DFT results

[r2SCAN+DMFT at 600 K with a fixed double counting] As2 C3 Hf4 V1 (space group P-3m1), double counting: fixed, bands: r2scan, kelvin: 600: magnetic-ion contribution to the states at the poorer edge of the DMFT gap (0 if there is no gap or a wide band sets it) = 0.00 %